We ran PBEsol ΔSCF on r2SCAN+rVV10 geometries on an N atom (bonded to N and 5 Ti of the surface) of adsorbed atomic N on bare TiN(100) (coverage 0.86 per nm²) (remark: its lab check passed, but had no case like this; a bond of the surface opens) and found that its core-level N 1s binding energy (from the Fermi level, calibrated to one measured line) is 398.56 eV and its core-level N 1s binding-energy shift (relative to the substrate's own line) is 1.12 eV.

We ran optB88-vdW//r2SCAN+rVV10 on the reaction benzaldehyde → C7H6O* (in which the surface's O-Si bond parts) on amorphous SiO2 with 4.1 OH per nm² (1.45 nm² cell) (remark: r2SCAN+rVV10 missed its lab check on barriers; one patch of a glass that a learned potential made; the slab has a lower form) and found that its activation barrier (from the adsorbed state) is 2.13 eV and its transition-state energy (relative to the separated reactants) is 0.60 eV.